DFT results

Q: What does PBEsol+DMFT give for monoclinic CuCa<sub>2</sub>F<sub>8</sub> (space group C2/m, no. 12) ((010)-plane biaxial strain: +3%, cell clamped out of plane)?
A: The maximum long-time d-shell magnetic moment in the paramagnetic phase is 0.882 μ_B, the maximum equal-time d-shell moment is 1.286 μ_B and the quasiparticle mass renormalisation is 3.231.

Task: estimate the PBEsol+DMFT result for hexagonal PbFe (space group P6/mmm, no. 191).
Answer: maximum long-time d-shell magnetic moment in the paramagnetic phase 1.800 μ_B, maximum equal-time d-shell moment 2.314 μ_B and quasiparticle mass renormalisation 4.651

Task: estimate the PBEsol+DMFT result for cubic CoRhMnGe (space group F-43m, no. 216) (+1% strain applied along the [111] axis).
Answer: maximum long-time d-shell magnetic moment in the paramagnetic phase 3.650 μ_B and maximum equal-time d-shell moment 3.789 μ_B

Q: What does PBEsol+DMFT give for corundum-type Ti<sub>2</sub>O<sub>3</sub> (space group R-3c, no. 167) (-1.5% strain applied along the [1-100] axis)?
A: The maximum long-time d-shell magnetic moment in the paramagnetic phase is 0.170 μ_B, the maximum equal-time d-shell moment is 1.333 μ_B and the quasiparticle mass renormalisation is 1.374.

Task: estimate the PBEsol+DMFT result for cubic AlCr<sub>4</sub>Mn (space group F-43m, no. 216) (keeping the WCr<sub>4</sub>Al lattice).
Answer: maximum long-time d-shell magnetic moment in the paramagnetic phase 1.910 μ_B, maximum equal-time d-shell moment 2.740 μ_B and quasiparticle mass renormalisation 2.522

Q: What does PBEsol+DMFT give for tetragonal Rh<sub>2</sub>YP<sub>2</sub> (space group P4/nmm, no. 129) (+2% strain applied along the [001] axis)?
A: The maximum long-time d-shell magnetic moment in the paramagnetic phase is 0.083 μ_B, the maximum equal-time d-shell moment is 1.214 μ_B and the quasiparticle mass renormalisation is 1.079.

Task: estimate the PBEsol+DMFT result for orthorhombic CoCu<sub>2</sub>I<sub>4</sub> (space group Fmm2, no. 42) (biaxial ε<sub>∥</sub> = +2.25%, (001) plane).
Answer: maximum long-time d-shell magnetic moment in the paramagnetic phase 2.905 μ_B and maximum equal-time d-shell moment 2.926 μ_B

Q: What does PBEsol+DMFT give for NiAs-type TiTe?
A: The maximum long-time d-shell magnetic moment in the paramagnetic phase is 0.378 μ_B, the maximum equal-time d-shell moment is 1.766 μ_B and the quasiparticle mass renormalisation is 1.458.

Task: estimate the PBEsol+DMFT result for monoclinic NiCoAu<sub>5</sub>Fe<sub>3</sub> (space group Pm, no. 6).
Answer: maximum long-time d-shell magnetic moment in the paramagnetic phase 2.670 μ_B and maximum equal-time d-shell moment 2.809 μ_B

Task: estimate the PBEsol+DMFT result for monoclinic C<sub>4</sub>H<sub>12</sub>Br<sub>4</sub>CuN<sub>2</sub> (space group C2/c, no. 15) (under 12 GPa).
Answer: maximum long-time d-shell magnetic moment in the paramagnetic phase 0.075 μ_B, maximum equal-time d-shell moment 0.353 μ_B and quasiparticle mass renormalisation 1.024

Q: What does PBEsol+DMFT give for orthorhombic Al<sub>6</sub>PdCo<sub>5</sub> (space group Cmmm, no. 65)?
A: The maximum long-time d-shell magnetic moment in the paramagnetic phase is 0.283 μ_B, the maximum equal-time d-shell moment is 1.348 μ_B and the quasiparticle mass renormalisation is 1.535.

Task: estimate the PBEsol+DMFT result for rhombohedral Al<sub>2</sub>Co<sub>5</sub>Zr (space group R-3m, no. 166).
Answer: maximum long-time d-shell magnetic moment in the paramagnetic phase 1.723 μ_B, maximum equal-time d-shell moment 1.925 μ_B and quasiparticle mass renormalisation 1.935

Q: What does PBEsol+DMFT give for cubic PbCoNi<sub>2</sub> (space group F-43m, no. 216) (keeping the Ni<sub>2</sub>CoSn lattice)?
A: The maximum long-time d-shell magnetic moment in the paramagnetic phase is 0.508 μ_B, the maximum equal-time d-shell moment is 1.436 μ_B and the quasiparticle mass renormalisation is 1.780.

Q: What does PBEsol+DMFT give for OsPd8 (space group I4/mmm)?
A: The maximum long-time d-shell magnetic moment in the paramagnetic phase is 0.050 μ_B, the maximum equal-time d-shell moment is 0.749 μ_B and the quasiparticle mass renormalisation is 1.072.

Task: estimate the PBEsol+DMFT result for hexagonal Sn<sub>3</sub>RuY<sub>3</sub>Ge<sub>2</sub> (space group P-62m, no. 189).
Answer: maximum long-time d-shell magnetic moment in the paramagnetic phase 0.072 μ_B, maximum equal-time d-shell moment 1.435 μ_B and quasiparticle mass renormalisation 1.025

Q: What does PBEsol+DMFT give for tetragonal V<sub>2</sub>Ba<sub>2</sub>O<sub>5</sub> (space group P4/mmm, no. 123)?
A: The maximum long-time d-shell magnetic moment in the paramagnetic phase is 1.280 μ_B, the maximum equal-time d-shell moment is 1.964 μ_B and the quasiparticle mass renormalisation is 2.744.

Q: What does PBEsol+DMFT give for orthorhombic Al<sub>4</sub>CoLa (space group Cmcm, no. 63)?
A: The maximum long-time d-shell magnetic moment in the paramagnetic phase is 0.084 μ_B, the maximum equal-time d-shell moment is 1.328 μ_B and the quasiparticle mass renormalisation is 1.129.

Task: estimate the PBEsol+DMFT result for FeIrPt6 (space group I4/mmm) (+2% biaxial strain in the (001) plane, other dimensions held).
Answer: maximum long-time d-shell magnetic moment in the paramagnetic phase 2.884 μ_B and maximum equal-time d-shell moment 3.040 μ_B

Q: What does PBEsol+DMFT give for monoclinic NiCuNaSe<sub>2</sub> (space group Cm, no. 8)?
A: The maximum long-time d-shell magnetic moment in the paramagnetic phase is 0.341 μ_B, the maximum equal-time d-shell moment is 1.029 μ_B and the quasiparticle mass renormalisation is 1.613.

Task: estimate the PBEsol+DMFT result for antiperovskite InTi<sub>3</sub>N (biaxial ε<sub>∥</sub> = -2.4%, (111) plane).
Answer: maximum long-time d-shell magnetic moment in the paramagnetic phase 0.240 μ_B, maximum equal-time d-shell moment 1.618 μ_B and quasiparticle mass renormalisation 1.309

Q: What does PBEsol+DMFT give for orthorhombic CrSCl (space group Pmmn, no. 59)?
A: The maximum long-time d-shell magnetic moment in the paramagnetic phase is 3.120 μ_B and the maximum equal-time d-shell moment is 3.318 μ_B.

Task: estimate the PBEsol+DMFT result for monoclinic NiCuBaF<sub>6</sub> (space group C2, no. 5).
Answer: maximum long-time d-shell magnetic moment in the paramagnetic phase 1.923 μ_B and maximum equal-time d-shell moment 1.942 μ_B

Q: What does PBEsol+DMFT give for tetragonal NiCo<sub>2</sub>Fe (space group P4/mmm, no. 123)?
A: The maximum long-time d-shell magnetic moment in the paramagnetic phase is 2.071 μ_B and the maximum equal-time d-shell moment is 2.493 μ_B.

Q: What does PBEsol+DMFT give for Ni2BrCl3 (space group P1) (P1 order with 50% unlike pairs)?
A: The maximum long-time d-shell magnetic moment in the paramagnetic phase is 1.832 μ_B and the maximum equal-time d-shell moment is 1.876 μ_B.

Q: What does PBEsol+DMFT give for monoclinic VTi<sub>2</sub>Se<sub>6</sub> (space group C2/m, no. 12)?
A: The maximum long-time d-shell magnetic moment in the paramagnetic phase is 0.898 μ_B, the maximum equal-time d-shell moment is 1.976 μ_B and the quasiparticle mass renormalisation is 1.593.

Q: What does PBEsol+DMFT give for ZrNi4S4 (space group I-42m)?
A: The maximum long-time d-shell magnetic moment in the paramagnetic phase is 0.534 μ_B, the maximum equal-time d-shell moment is 1.058 μ_B and the quasiparticle mass renormalisation is 3.035.

Q: What does PBEsol+DMFT give for orthorhombic Ni<sub>2</sub>FeB (space group Pnma, no. 62) (biaxial ε<sub>∥</sub> = +1.5%, (001) plane)?
A: The maximum long-time d-shell magnetic moment in the paramagnetic phase is 1.831 μ_B and the maximum equal-time d-shell moment is 2.345 μ_B.

Q: What does PBEsol+DMFT give for tetragonal PdFe<sub>7</sub> (space group I4/mmm, no. 139) (keeping the Fe<sub>7</sub>Ni lattice)?
A: The maximum long-time d-shell magnetic moment in the paramagnetic phase is 1.867 μ_B and the maximum equal-time d-shell moment is 2.391 μ_B.

Task: estimate the PBEsol+DMFT result for rhombohedral TcKCl<sub>6</sub> (space group R-3m, no. 166) (under +2.25% shear between [1-100] and [11-20]).
Answer: maximum long-time d-shell magnetic moment in the paramagnetic phase 1.817 μ_B, maximum equal-time d-shell moment 2.363 μ_B and quasiparticle mass renormalisation 2.696

Q: What does PBEsol+DMFT give for tetragonal CoCaSb<sub>2</sub> (space group P4/nmm, no. 129) (under 6 GPa)?
A: The maximum long-time d-shell magnetic moment in the paramagnetic phase is 0.373 μ_B, the maximum equal-time d-shell moment is 1.381 μ_B and the quasiparticle mass renormalisation is 1.534.

Q: What does PBEsol+DMFT give for hexagonal ordered Ta<sub>0.5</sub>Nb<sub>0.5</sub>B<sub>2</sub> (space group P6/mmm, no. 191)?
A: The maximum long-time d-shell magnetic moment in the paramagnetic phase is 0.095 μ_B, the maximum equal-time d-shell moment is 1.679 μ_B and the quasiparticle mass renormalisation is 1.040.

Task: estimate the PBEsol+DMFT result for trigonal Sn<sub>2</sub>In<sub>3</sub>Ni<sub>6</sub>Pd (space group P-3m1, no. 164).
Answer: maximum long-time d-shell magnetic moment in the paramagnetic phase 0.074 μ_B, maximum equal-time d-shell moment 0.947 μ_B and quasiparticle mass renormalisation 1.296